First-principles data

When BaCa3Ge8 (space group R32) (-4.5% uniaxial strain along [0001], other dimensions held) is calculated with DFT-r2SCAN (remark: without LO-TO splitting), the highest zone-center phonon frequency is 263 cm⁻¹.